Computed values

Q: What does r2SCAN ΔSCF on r2SCAN+rVV10 geometries give for a surface Si atom (bonded to 4 Ni and Si, and to F of the adsorbate; 0.1 Å above the adsorbate-free surface's top heavy atom; one of 2 alike) beside reacted F2 (split into 2 × F (on Si)) on bare NiSi (010) substrate (Pnma axes, b < a, c) (areal coverage of 0.89 per square nanometer) (remark: its lab check passed, but had no case like this; the thin slab distorts; the surface is metastable, as it has a lower form; other products may be lower)?
A: The Si 2p3/2 core-level binding energy relative to E<sub>F</sub> (calibrated against one experimental peak) is 100.02 eV, the Si 2p3/2 core-level shift with respect to the substrate line is 0.45 eV, the initial-state contribution to the substrate-referenced silicon 2p3/2 binding-energy shift is 0.17 eV and the core-hole screening contribution to the Si 2p3/2 BE shift relative to the substrate signal is 0.28 eV.

Q: What does r2SCAN ΔSCF on r2SCAN+rVV10 geometries give for a Si atom (in a molecule with no bond to the surface; bonded to 3 Cl and Si; one of 2 alike) of intact adsorbed Si2Cl6 on a-SiO<sub>2</sub> functionalized with OH at 4.1 groups/nm² (areal coverage of 0.69 per square nanometer) (remark: its lab check passed, but had no case like this; one small patch, and a learned potential made the glass; the surface is metastable, as it has a lower form)?
A: The BE(Si 2p3/2) relative to E<sub>vac</sub> of the surface prior to adsorption (single-line experimental calibration) is 108.63 eV, the Si 2p3/2 core-level shift with respect to the substrate line is -0.23 eV, the initial-state contribution to the substrate-referenced silicon 2p3/2 binding-energy shift is 0.57 eV and the core-hole screening contribution to the Si 2p3/2 BE shift relative to the substrate signal is -0.80 eV.

Task: estimate the PBEsol ΔSCF on r2SCAN+rVV10 geometries result for a surface Si atom (bonded to 3 Si, and to O of the adsorbate; 0.4 Å below the adsorbate-free surface's top heavy atom) beside intact adsorbed acetic acid on clean Si(100)-p(2×2) surface with asymmetric dimers (areal coverage of 0.85 per square nanometer).
Answer: BE(Si 2p3/2) relative to E<sub>vac</sub> of the surface prior to adsorption (single-line experimental calibration) 104.71 eV and Si 2p3/2 core-level shift with respect to the substrate line 0.37 eV

Task: estimate the r2SCAN ΔSCF on r2SCAN+rVV10 geometries result for a surface Si atom (bonded to 3 Co and 2 Si, and to Co of the adsorbate; 0.1 Å below the adsorbate-free surface's top heavy atom) beside intact adsorbed Co(CO)3(NO) on CoSi<sub>2</sub>(111) without adsorbates, its outer trilayer consisting of one Co plane between two Si planes (areal coverage of 0.91 per square nanometer) (remark: its lab check passed, but had no case like this; at best metastable, as a reacted form is lower).
Answer: Si 2p3/2 core-level binding energy relative to E<sub>F</sub> (calibrated against one experimental peak) 98.91 eV, Si 2p3/2 core-level shift with respect to the substrate line -0.47 eV, initial-state contribution to the substrate-referenced silicon 2p3/2 binding-energy shift -0.30 eV and core-hole screening contribution to the Si 2p3/2 BE shift relative to the substrate signal -0.17 eV